Calculations on CaCdIn6 [Fm-3m] with r2SCAN yield a cell volume per atom of 25.5 Å³/atom.

With HSE06, we obtain for I-Cu2WSe4 a calculated E_gap of 1.99 eV.

With r2SCAN, we obtain for A15 Nb3Sn [Pm-3n] an α²F-weighted log-average phonon energy from r2SCAN of 13.2 meV, a λ_L (clean limit, r2SCAN) of 105 nm, a r2SCAN superconducting coherence length in the clean limit of 1 nm, a Fermi-surface variation of the superconducting energy gap Δ calculated with r2SCAN of 28 % and a r2SCAN-calculated λ × mean-squared phonon energy of 753 meV².

With r²SCAN+rVV10 with independent particles and HSE06's gap, at 589 nm, we obtain for Sn2(BO3)Br [P321] (gap: HSE06, wavelength: 589, thickness: 500) an index of refraction at λ = 589 nm (if hν is below the direct bandgap) of 2.28 and a double refraction at 589 nm (if that is longer than the direct-gap wavelength) of 0.116.

Calculations on Sr2HgAs2 [Pmmn] with r²SCAN+rVV10 with independent particles and HSE06's gap yield an abs. coeff. (1310 nm) of 1.86 per μm.

Calculations on GaP with r²SCAN, of the electrons alone yield a refractive index (RI) of 3.060 and a linear birefringence of 0.000. Measurements on GaP (F-43m) find a refractive index of 3.45 (at 560 nm).

With r²SCAN+rVV10, we obtain for LiHoS2 [R-3m] an effective hole mass m_h* along the direction of largest mass of 2.21 m₀, a m*_DOS,h of 2.57 m₀, a splitting between the top two valence bands at the VBM of 0.22 eV and a closest approach in energy of the top valence band to the next lower band around the VBM of 0.06 eV.

Calculations on layered LiCrO2 with HSE06 yield a calculated E_gap of 5.01 eV.

With r²SCAN+rVV10, we obtain for Nb5Sb2Te2 [C2/m] an E_f of -0.43 eV/atom.

With r2SCAN, we obtain for AgTcO3 [Pm-3m] a crystallographic density D_x of 7.35 g/cm^3, an E_compound − E_competing phases of 144 meV atom⁻¹, a cohesive energy of 4.62 eV/atom and a DOS at E_F of 0.27 per eV per atom.

With PBE, we obtain for BaYInTe3 [Imm2] an effective hole mass m_h* along the direction of largest mass of 1.23 m₀, a m*_DOS,h of 0.77 m₀, a splitting between the top two valence bands at the VBM of 1.15 eV and a closest approach in energy of the top valence band to the next lower band around the VBM of 1.01 eV.

With r²SCAN+rVV10, we obtain for Nb4C2PF2 [R3m] a calculated E_gap of 0.00 eV.

Calculations on ScCr2Ga [Fm-3m] with HSE06+D3 yield a total magnetic moment per atom of 0.00 μB/atom.

With r²SCAN, for the best-conducting or the mean polarisation, we obtain for LiZn2 [Fd-3m] a first plasmon energy E_p (best-conducting or mean polarisation) of 11.82 eV.

With r²SCAN+rVV10, under hydrostatic pressure, we obtain for KTlWO4 [P-1] a bulk modulus from hydrostatic compression of 19 GPa.

Calculations on KAlBr4 [I4_1/a] with r2SCAN yield a crystallographic density D_x of 3.14 g/cm^3, an E_compound − E_competing phases of 21 meV atom⁻¹ and a cohesive energy of 3.20 eV/atom.